Computed values

r2SCAN predicts that SrPb2Ge2O7 in R-3c has a cell volume per atom of 17 Å3/atom.
DD-r2SCANH with spin-orbit coupling gives ordered Sn0.125Ge0.875B3 in Cm a calculated bandgap energy of 1.8 eV.
r2SCAN+rVV10 gives a (100)-oriented surface of HgP2 in I4_122 a surface energy σ of 0.8 J/m2.
r2SCAN predicts that ordered Ge0.75Si0.25O2 in C2/m has a heat of formation of -2.1 eV atom⁻¹.